First-principles data

At the SOGGA11 level, a neutral Zn-on-Hg antisite (Zn_Hg) in tetragonal Zn3Hg2S4Se (space group I-4m2) (30-atom cell, from the pure elements) (remark: doubtful: it includes the strain energy of another functional's geometry) shows a defect formation energy of -1.2 eV.
At the HSE level, neutral interstitial Se (Se_i) in triclinic In3ZnAsSe4 (space group P1) (36-atom cell, from the pure elements) shows a defect formation energy of 1.5 eV.